harmonic transition-state theory on r2SCAN+rVV10//rev-vdW-DF2 predicts that the elementary step HCHO* → CH2* + O* on O-covered Mo(110) with 10.7 preadsorbed O atoms per nm² (1.12 nm² of surface per periodic cell) (remark: the same calculation in rev-vdW-DF2 missed its lab check on clean surfaces' barriers; the layer has a lower arrangement that the search missed; any barrier to entering the layer is left out) has a log10 of the reaction probability per collision from the gas (300 °C, if the layer doesn't block it) of 0.0. harmonic transition-state theory on r2SCAN+rVV10//rev-vdW-DF2 gives dissociation of adsorbed Ru(acac)2(CO)2 into Ru(acac)(CO)2* and acac* on ruthenium(0001) bearing a C2H5 precoverage of 4.4 nm⁻² (1.59 nm² cell, acac: acetylacetonate) (remark: the same calculation in rev-vdW-DF2 missed its lab check on clean surfaces' barriers; the layer rearranges into a higher form than its reference, and a lower one may exist; the search may have missed a lower arrangement of the layer; a lower path may have been missed; any barrier to entering the layer is left out; may be too fast, as any rise to the separated fragments isn't counted) a log10 of the reaction probability per collision from the gas (300 °C, if the layer doesn't block it) of -4.8. harmonic transition-state theory on rev-vdW-DF2 predicts that the elementary step SiH3N(CH3)2* → N(CH3)2* + SiH3* over the Si termination of Mo3Si(110) in the presence of preadsorbed molybdenum (17.7 atoms/nm²) (1.35 nm² of surface per periodic cell) (remark: this method missed its lab check on clean surfaces' barriers; may be too fast, as any rise to the separated fragments isn't counted; further bonds break past the saddle) has a log10 of the reaction probability per collision from the gas (300 °C) of 0.0. harmonic transition-state theory on RPBE//rev-vdW-DF2 predicts that AlCl3* → AlCl2* + Cl* on F-precovered, Al-terminated Al3Ta(110) (15.1 F/nm²) (1.4 nm² of surface per periodic cell) (remark: the surface itself rearranges; counts from the reactant's rearranged layer; the search may have missed a lower arrangement of the layer; may include a further rebuilding of the surface; any barrier to entering the layer is left out; may be too fast, as any rise to the separated fragments isn't counted) has a log10 of the reaction probability per collision from the gas (300 °C, if the layer doesn't block it) of -1.7. harmonic transition-state theory on r2SCAN+rVV10//rev-vdW-DF2 predicts that H2O(ads) → OH(ads) + H(ads) on Me-amd-precovered (2.5 nm⁻²) Rh(111) (1.57 nm² cell, Me-amd: N,N'-dimethylacetamidinate) (remark: the same calculation in rev-vdW-DF2 missed its lab check on clean surfaces' barriers; any barrier to entering the layer is left out; the slab's lower magnetic state isn't used) has a log10 of the reaction probability per collision from the gas (300 °C, if the layer doesn't block it) of -3.4. harmonic transition-state theory on r2SCAN+rVV10//rev-vdW-DF2 gives the elementary step MoI4* → MoI3* + I* on the Si termination of tetragonal MoSi2(112) at 8.1 nm⁻² Cl precoverage (1.24 nm² of surface per periodic cell) (remark: the same calculation in rev-vdW-DF2 missed its lab check on clean surfaces' barriers; the layer has a lower arrangement that the search missed; the surface itself rearranges; the layer rearranges into a higher form than its reference, and a lower one may exist; may include a further rebuilding of the surface; no saddle, and the path may rise further; may be too fast, as any rise to the separated fragments isn't counted) a log10 of the reaction probability per collision from the gas (300 °C, if the layer doesn't block it) of -16.9. harmonic transition-state theory on RPBE//rev-vdW-DF2 predicts that the reaction Ir(acac)(CO)2* → Ir(CO)2* + acac* on Ir(211) precovered with 1.6 acac per nm² (1.82 nm² cell, acac: acetylacetonate) (remark: the layer has a lower arrangement that the search missed; the barrier may be too high, as the path starts above the reactants' lowest state; the layer rearranges into a higher form than its reference, and a lower one may exist; the search may have missed a lower arrangement of the layer; may be too fast, as any rise to the separated fragments isn't counted) has a log10 of the reaction probability per collision from the gas (300 °C, if the layer doesn't block it) of -7.5. harmonic transition-state theory on RPBE//rev-vdW-DF2 gives the reaction Al(C2H5)3* → Al(C2H5)2* + C2H5* on Al-terminated θ-CuAl2(001) precovered with 2.2 Me-amd per nm² (1.83 nm² cell, Me-amd: N,N'-dimethylacetamidinate) (remark: the layer has a lower arrangement that the search missed; the barrier may be too high, as the path starts above the reactants' lowest state; the saddle has no imaginary mode on a rigid slab; the layer rearranges into a higher form than its reference, and a lower one may exist; may be too fast, as any rise to the separated fragments isn't counted) a log10 of the reaction probability per collision from the gas (300 °C, if the layer doesn't block it) of -28.4. harmonic transition-state theory on rev-vdW-DF2 gives the reaction SiH3CH3* → CH3* + SiH3* on Ru/Si-terminated CsCl-type RuSi(110) precovered with 8.2 CH3 per nm² (0.97 nm² of surface per periodic cell) (remark: this method missed its lab check on clean surfaces' barriers; the saddle has no imaginary mode on a rigid slab; the surface itself rearranges; the layer rearranges into a higher form than its reference, and a lower one may exist; the saddle is mainly another motion than the bond's breaking) a log10 of the reaction probability per collision from the gas (300 °C, if the layer doesn't block it) of -22.4. harmonic transition-state theory on optB88-vdW//rev-vdW-DF2 gives the reaction Si2H6* → 2 SiH3* on Si-terminated NbSi2(10-12) precovered with 9.1 Cl per nm² (1.53 nm² cell) (remark: the same calculation in rev-vdW-DF2 missed its lab check on clean surfaces' barriers; the layer has a lower arrangement that the search missed; the surface itself rearranges; counts from the reactant's rearranged layer; the top may be too high, as its layer is in a higher form than the reactant's; the search may have missed a lower arrangement of the layer; may include a further rebuilding of the surface; getting through the layer probably has a higher barrier; only an estimate, as no saddle converged) a log10 of the reaction probability per collision from the gas (300 °C, if the layer doesn't block it) of -16.1. harmonic transition-state theory on optB88-vdW//rev-vdW-DF2 predicts that the reaction Si3H8* → SiH3SiH2* + SiH3* on Si-terminated MnP-type RhSi(011) (axes b < a < c) precovered with 10.1 F per nm² (1.58 nm² of surface per periodic cell) (remark: the same calculation in rev-vdW-DF2 missed its lab check on clean surfaces' barriers; the layer has a lower arrangement that the search missed; the surface itself rearranges; counts from the reactant's rearranged layer; the top may be too high, as its layer is in a higher form than the reactant's; may include a further rebuilding of the surface; only an estimate, as no saddle converged) has a log10 of the reaction probability per collision from the gas (300 °C, if the layer doesn't block it) of -8.8. harmonic transition-state theory on RPBE//rev-vdW-DF2 predicts that the reaction TiCpCl3* → TiCl3* + (Cp)* on Al-terminated Al3Ti(110) precovered with 17.1 H per nm² (1.4 nm² of surface per periodic cell) (remark: the layer rearranges into a higher form than its reference, and a lower one may exist; the search may have missed a lower arrangement of the layer; the path may rise further; any barrier to entering the layer is left out; only an estimate, as no saddle converged; may be too fast, as any rise to the separated fragments isn't counted) has a log10 of the reaction probability per collision from the gas (300 °C, if the layer doesn't block it) of -21.3. harmonic transition-state theory on optB88-vdW//rev-vdW-DF2 gives the reaction AlH(CH3)2* → AlH(CH3)* + CH3* on Al/Ni-terminated NiAl(110) precovered with 2.4 dmap per nm² (1.64 nm² cell, dmap: 1-dimethylamino-2-propoxide) (remark: the same calculation in rev-vdW-DF2 missed its lab check on clean surfaces' barriers; the layer has a lower arrangement that the search missed; any barrier to entering the layer is left out) a log10 of the reaction probability per collision from the gas (300 °C, if the layer doesn't block it) of 0.0. harmonic transition-state theory on RPBE//rev-vdW-DF2 predicts that SiHCl3* → SiCl3* + H* on Si-terminated C54-TiSi2(111) with 10.3 Cl/nm² preadsorbed (1.36 nm² of surface per periodic cell) (remark: the layer has a lower arrangement that the search missed; the barrier may be too high, as the path starts above the reactants' lowest state; the surface itself rearranges; counts from the reactant's rearranged layer; the top may be too high, as its layer is in a higher form than the reactant's; may include a further rebuilding of the surface; a lower path, on which other bonds change too, may exist; may be too fast, as any rise to the separated fragments isn't counted) has a log10 of the reaction probability per collision from the gas (300 °C, if the layer doesn't block it) of -20.8. harmonic transition-state theory on RPBE//rev-vdW-DF2 predicts that the reaction Sc(Me-amd)3* → Sc(Me-amd)2* + Me-amd* on Al/Sc-terminated Al3Sc(111) precovered with 6.9 H per nm² (2.03 nm² cell, Me-amd: N,N'-dimethylacetamidinate) (remark: the layer rearranges into a higher form than its reference, and a lower one may exist; the search may have missed a lower arrangement of the layer; may be too fast, as any rise to the separated fragments isn't counted) has a log10 of the reaction probability per collision from the gas (300 °C, if the layer doesn't block it) of -20.7. harmonic transition-state theory on r2SCAN+rVV10//rev-vdW-DF2 gives the reaction NiCp2* → Ni(cyclo[CCHCHCHCH])(Cp)* + H* on Ni/Si-terminated NiSi(111) precovered with 2.6 N(CH3)2 per nm² (1.54 nm² of surface per periodic cell) (remark: the same calculation in rev-vdW-DF2 missed its lab check on clean surfaces' barriers; any barrier to entering the layer is left out; may be too fast, as any rise to the separated fragments isn't counted) a log10 of the reaction probability per collision from the gas (300 °C, if the layer doesn't block it) of -0.9. harmonic transition-state theory on rev-vdW-DF2 predicts that the reaction SiCl4* → SiCl3* + Cl* on Si-terminated TaSi2(10-12) precovered with 15.7 F per nm² (1.53 nm² cell) (remark: this method missed its lab check on clean surfaces' barriers; the layer has a lower arrangement that the search missed; the barrier may be far too high, as the path may not begin at the reactant's lowest pose; the surface itself rearranges; counts from the reactant's rearranged layer; the top may be too high, as its layer is in a higher form than the reactant's; the search may have missed a lower arrangement of the layer; may include a further rebuilding of the surface; may be too fast, as any rise to the separated fragments isn't counted) has a log10 of the reaction probability per collision from the gas (300 °C, if the layer doesn't block it) of -19.7. harmonic transition-state theory on rev-vdW-DF2 gives the reaction H2* → 2 H* on Al-terminated γ-TiAl(110) precovered with 11.0 Cl per nm² (1.37 nm² cell) (remark: this method missed its lab check on clean surfaces' barriers; the layer has a lower arrangement that the search missed; the barrier may be too high, as the path starts above the reactants' lowest state; the surface itself rearranges; counts from the reactant's rearranged layer; the top may be too high, as its layer is in a higher form than the reactant's; may include a further rebuilding of the surface; the layer is metastable; the saddle is mainly another motion than the bond's breaking) a log10 of the reaction probability per collision from the gas (300 °C, if the layer doesn't block it) of -15.5. harmonic transition-state theory on optB88-vdW//rev-vdW-DF2 gives the reaction AlH(CH3)2* → Al(CH3)2* + H* on Al/Ir-terminated IrAl(110) precovered with 7.8 CH3 per nm² (1.02 nm² cell) (remark: the same calculation in rev-vdW-DF2 missed its lab check on clean surfaces' barriers; the surface itself rearranges; the layer rearranges into a higher form than its reference, and a lower one may exist; any barrier to entering the layer is left out) a log10 of the reaction probability per collision from the gas (300 °C, if the layer doesn't block it) of -11.0.